Computed values

Within r2SCAN+rVV10//rev-vdW-DF2, HCO on Ir(211) in the presence of preadsorbed Cp (1.6 × 10¹⁴ cm⁻²) (1.82 nm² cell) (remark: the same calculation in rev-vdW-DF2 missed its lab check on clean surfaces; the clean surface's cell may differ in width) is found to have a change in adsorption energy from the clean surface (positive if weaker) of 0.05 eV.
MoOCl₄ adsorbed on Mo(110) with a precoverage of 10.7 CO nm⁻² (1.12 nm² cell) was studied in rev-vdW-DF2 (remark: this method missed its lab check on clean surfaces; a pose with a barely broken bond is lower; an adsorbed state may be short-lived; it may split as it lands; it binds differently on the clean surface), where its change in adsorption energy from the clean surface (positive if weaker) equals 5.73 eV.
additional Zn adatom on Ru(0001) already carrying 15.7 Zn atoms/nm² (1.59 nm² cell) was studied in r2SCAN+rVV10//rev-vdW-DF2 (remark: the same calculation in rev-vdW-DF2 missed its lab check on clean surfaces; the clean surface's cell may differ in width), where its change in adsorption energy from the clean surface (positive if weaker) equals 1.12 eV.